Calculated properties

[MS2] L10 PdMn (P4/mmm, No. 123): net magnetic moment μ = 0.00 μ_B/atom
[PBE] TiNbCo4Al2 (R-3m): net magnetic moment μ = 0.38 μ_B/atom
[revPBE] V3CrO8 (Cmmm), +1.5% biaxial strain in the (001) plane, other dimensions held: net magnetic moment μ = 0.42 μ_B/atom
[PBE] cubic FeEu3O (Pm-3m, No. 221): net magnetic moment μ = 4.71 μ_B/atom
[WC] rhombohedral FeNi (R-3m, No. 166): net magnetic moment μ = 1.63 μ_B/atom [experiment: Fe0.5Ni0.5 (alloy, Fm-3m): saturation moment per atom = 1.56 μB (single crystal, 300 K, disordered, volume magnetization)]
[PBE] manganese aluminum boride MAB phase, uniaxial [100] strain of -2.4%: net magnetic moment μ = 0.18 μ_B/atom
[HSE06] cubic Cr4AlCuS8 (F-43m, No. 216), at a pressure of 12 GPa: net magnetic moment μ = 0.86 μ_B/atom
[LDA (VWN)+U] CoCl2, sheet, +2.4% biaxial strain in its plane: net magnetic moment μ = 1.00 μ_B/atom
[RPBE] rhombohedral PbCo4Fe2Si (R-3m, No. 166), (0001)-plane biaxial strain: +1%, cell clamped out of plane: net magnetic moment μ = 1.25 μ_B/atom
[PBEsol] hexagonal Co3Ge2 (P-6m2, No. 187): net magnetic moment μ = 0.36 μ_B/atom
[PBE] orthorhombic ordered W0.5Mo0.5CoAl2 (Pmm2, No. 25) (remark: not the ground state): net magnetic moment μ = 0.15 μ_B/atom
[r2SCAN] cubic AgCo3Cr4O12 (Im-3, No. 204): net magnetic moment μ = 0.20 μ_B/atom
[r2SCAN] tetragonal Ni3YSr2O8 (P4/mmm, No. 123): net magnetic moment μ = 0.21 μ_B/atom
[PBEsol] orthorhombic RuTi2TaO8 (Pmmm, No. 47): net magnetic moment μ = 0.09 μ_B/atom
[PBE+D3] β-copper(II) pyroarsenate (remark: not the ground state): net magnetic moment μ = 0.18 μ_B/atom
[RPBE] orthorhombic Co3Cu (Cmmm, No. 65): net magnetic moment μ = 1.29 μ_B/atom